Computed values

We ran WC on CdHgSe2 (Cm) and found that its heat of formation is -0.4 eV/atom.
When neutral interstitial F in trigonal Cl6CsInZn (No. 149) (27-atom cell) is calculated with r2SCAN, the theoretical largest spacing between adjacent energy levels near the Fermi level is 2.296 eV and the theoretical E_gap (HOMO-LUMO) is 1.335 eV.
We ran r2SCAN+SOC on neutral Mg on the Ir site in cubic Ir4MgY (No. 216) (24-atom cell) and found that its density of states within about 0.4 eV of the Fermi energy is 0.683 states/eV per atom.
When a (11-20)-oriented surface of rhombohedral RbCaCl3 (rubidium calcium trichloride) (No. 161) (11.3 Å film) is calculated with PBEsol, the surface energy is 0.3 J m⁻².
We ran r2SCAN on the (100) surface of TiMo2Ga2 (P4/mbm) (6.7 Å film) and found that its vacuum work function is 4.3 eV.
We ran PBEsol+DMFT on cubic NbSi (No. 198) and found that its theoretical bandgap energy is 0.0 eV.
We ran r2SCAN on orthorhombic Ge5Hf10Mo (No. 38) (far pair) and found that its a-axis length is 11.17 Å, its lattice parameter b is 13.85 Å, its unit cell dimension c is 7.962 Å and its minimum Mo–Mo separation is 5.585 Å.
We ran HSE06 on a (11-20)-oriented surface of rhombohedral Ag2Cu4Ni (No. 160) (4.0 Å film) and found that its vacuum work function is 4.2 eV.
When a Mn atom occupying a Rh lattice site in rhombohedral BiRhS2 (No. 166) (25% Mn) is calculated with PBEsol+DMFT, the maximum long-time d-shell magnetic moment in the paramagnetic phase is 3.969 μ_B and the largest instantaneous d-shell magnetic moment is 4.100 μ_B.
We ran PBEsol on a (110)-oriented surface of tetragonal Pt3RuY4 (No. 123) (4.8 Å film) and found that its vacuum work function is 3.0 eV.
We ran optB88-vdW on Mg3Y3Au2Ga (P-62m) (remark: doubtful: it includes the strain energy of another functional's geometry) and found that its heat of formation is -0.7 eV/atom.
We ran r2SCAN on a neutral Sb-on-In antisite (3-fold site) in InAlNSb (P3m1) (32-atom cell) and found that its density of states within about 0.4 eV of the Fermi energy is 0.154 states/eV per atom.